According to rVV10, HfTi4S3Se7 (P3m1) has a softest optical mode frequency at q = 0 (negative if unstable) of 14.71 1/cm.

According to r²SCAN+D3(BJ), monoclinic ordered HfS1.25Te0.75 (Pm, no. 6) (uniaxial strain ∥ [100]: +0.8%) has a softest optical mode frequency at q = 0 (negative if unstable) of 17.31 1/cm.

According to HISS, ScSn (Cmcm) has a softest optical mode frequency at q = 0 (negative if unstable) of 72.94 1/cm.

At the r2SCAN meta-GGA level, tetragonal Zr2N (P42/mnm, no. 136) shows a softest optical mode frequency at q = 0 (negative if unstable) of 53.63 1/cm.

According to GGA-PBEsol, WMoSiGe3 (Cm) (-1% uniaxial strain along [100]) has a softest optical mode frequency at q = 0 (negative if unstable) of 128.1 1/cm.

According to GGA-PBEsol, tetragonal BeHg2Zn2Se5 (I-4m2, no. 119) has a softest optical mode frequency at q = 0 (negative if unstable) of 24.30 1/cm.

According to GGA-PBEsol, trigonal Sr3Ga3Ge2SbO14 (P321, no. 150) has a softest optical mode frequency at q = 0 (negative if unstable) of 43.12 1/cm, an average electronic part of the relative permittivity of 3.543, a static refractive index n(0) averaged over directions of 1.882 and a refractive index difference ne − no of 0.029.

At the PET-MAD-S 1.6 (machine-learned potential) level, orthorhombic HfTaMo4 (Cmmm, no. 65) shows a softest optical mode frequency at q = 0 (negative if unstable) of 132.4 1/cm.

At the r2SCAN meta-GGA level, tetragonal Mg2CdZn2Te5 (I-4m2, no. 119) shows a softest optical mode frequency at q = 0 (negative if unstable) of 34.14 1/cm, an average electronic part of the relative permittivity of 6.475 and a static refractive index n(0) averaged over directions of 2.545.

According to r2SCAN meta-GGA, Sc3RhIn2 (P4/mmm) has a softest optical mode frequency at q = 0 (negative if unstable) of 71.66 1/cm.

According to GGA-PBEsol, orthorhombic HfTi2Ga (Pmmm, no. 47) has a softest optical mode frequency at q = 0 (negative if unstable) of 121.3 1/cm, an electron-phonon interaction constant lambda of 0.644 and an average distance an electron travels between collisions at 300 K of 2.527 nm.

According to PET-MAD-S 1.6+D3(BJ) (machine-learned potential), orthorhombic HgZn2SeTe2 (Imm2, no. 44) (uniaxial strain ∥ [010]: -0.5%) has a softest optical mode frequency at q = 0 (negative if unstable) of 31.22 1/cm.

According to WC, ZrPd2 (I4/mmm) has a softest optical mode frequency at q = 0 (negative if unstable) of 129.0 1/cm.

At the GGA-PBEsol level, tetragonal BaSr2SnN (P4/mmm, no. 123) shows a softest optical mode frequency at q = 0 (negative if unstable) of 62.07 1/cm, a ρab (phonon-limited, 300 K) of 74.92 μΩ cm, a phonon-induced electrical resistivity in the c direction at 300 K of 34.21 μΩ cm, an electron-phonon interaction constant lambda of 0.443 and an average distance an electron travels between collisions at 300 K of 3.921 nm.

According to GGA-PBEsol, tetragonal ordered Sn0.5Si0.5S2 (I-4, no. 82) has a softest optical mode frequency at q = 0 (negative if unstable) of 87.13 1/cm, an average electronic part of the relative permittivity of 5.929, a directionally averaged lattice thermal conductivity κL at 300 K of 3.567 W/mK, a κL (⊥ c, 300 K) of 3.136 W/mK, an isotopically pure lattice thermal conductivity κ_pure at 300 K, averaged over x, y and z of 3.620 W/mK and a static refractive index n(0) averaged over directions of 2.435.

At the GFN1-xTB (tight binding) level, Si4CGe3 (P3m1) shows a softest optical mode frequency at q = 0 (negative if unstable) of -37.62 1/cm.

According to PET-OMAD-S (machine-learned potential), orthorhombic Hg2ZnTe3 (Imm2, no. 44) has a softest optical mode frequency at q = 0 (negative if unstable) of 18.55 1/cm, a directionally averaged lattice thermal conductivity κL at 300 K of 0.985 W/mK and an isotopically pure lattice thermal conductivity κ_pure at 300 K, averaged over x, y and z of 0.987 W/mK.

According to GGA-PBEsol, TlNaTeBr4Cl2 (C2) (on the lattice of KNaTeBr4Cl2) has a softest optical mode frequency at q = 0 (negative if unstable) of 12.12 1/cm.

According to r2SCAN meta-GGA, Ga4S4TeSe (Imm2) has a softest optical mode frequency at q = 0 (negative if unstable) of 54.11 1/cm, an average electronic part of the relative permittivity of 5.387 and a static refractive index n(0) averaged over directions of 2.321.

According to GGA-PBEsol, trigonal TiNb5Al2C4 (P3m1, no. 156) has a softest optical mode frequency at q = 0 (negative if unstable) of 66.16 1/cm, a ρab (phonon-limited, 300 K) of 30.05 μΩ cm, a phonon-induced electrical resistivity in the c direction at 300 K of 142.2 μΩ cm, an electron-phonon interaction constant lambda of 0.383 and an average distance an electron travels between collisions at 300 K of 6.210 nm.

According to PET-OMat-S (machine-learned potential), tetragonal W2IrNiCu2Al2 (P-4m2, no. 115) (remark: doubtful: it relaxed to a cell whose proportions differ from the given one's by over 8%) has a softest optical mode frequency at q = 0 (negative if unstable) of 45.78 1/cm.

At the PBE0 level, monoclinic BeCd4Se2Te3 (Cm, no. 8) shows a softest optical mode frequency at q = 0 (negative if unstable) of 33.14 1/cm.

At the r2SCAN meta-GGA level, tetragonal PbPtO4 (I41md, no. 109) shows a softest optical mode frequency at q = 0 (negative if unstable) of -87.57 1/cm.

According to r2SCAN meta-GGA, cubic ordered Zr0.75Ti0.25O2 (P-43m, no. 215) (-1.6% equibiaxial strain in (001)) has a softest optical mode frequency at q = 0 (negative if unstable) of 137.7 1/cm, an average electronic part of the relative permittivity of 5.324, a static refractive index n(0) averaged over directions of 2.308 and a refractive index difference ne − no of -0.011.

According to PET-MAD-S 1.6 (machine-learned potential), monoclinic ordered Si0.5Ge0.125Sn0.375 (P2, no. 3) (uniaxial strain ∥ [001]: +1.2%) has a softest optical mode frequency at q = 0 (negative if unstable) of 61.54 1/cm.

At the GGA-PBEsol level, orthorhombic CoNiAgIr (Pmm2, no. 25) (uniaxial strain ∥ [010]: +0.5%) shows a softest optical mode frequency at q = 0 (negative if unstable) of 106.2 1/cm.

According to optPBE-vdW, stannite-type Cu2HgGeS4 (sheared by +3.38% between the [001] and [110] axes) has a softest optical mode frequency at q = 0 (negative if unstable) of 39.22 1/cm.

At the GGA-PBEsol level, trigonal ditantalum silicide (P-3m1, no. 164) (-1% equibiaxial strain in (10-10)) shows a softest optical mode frequency at q = 0 (negative if unstable) of 118.2 1/cm.

At the SevenNet-l3i5 (machine-learned potential) level, orthorhombic Sr2AgAuCo2Si4 (C222, no. 21) shows a softest optical mode frequency at q = 0 (negative if unstable) of 45.79 1/cm.

At the DFT-LDA level, orthorhombic copper(I) dicyanamide (Cmcm, no. 63) (+1% equibiaxial strain in (010)) (remark: doubtful: it relaxed to a cell whose proportions differ from the given one's by over 8%) shows a softest optical mode frequency at q = 0 (negative if unstable) of 13.64 1/cm.

At the PET-OMat-S (machine-learned potential) level, tetragonal Hf2CrIn (P4/mmm, no. 123) (uniaxial strain ∥ [100]: +2.4%) shows a softest optical mode frequency at q = 0 (negative if unstable) of 77.29 1/cm.

At the GGA-PBEsol level, orthorhombic ordered MoGe0.5Si1.5 (Amm2, no. 38) shows a softest optical mode frequency at q = 0 (negative if unstable) of 175.8 1/cm.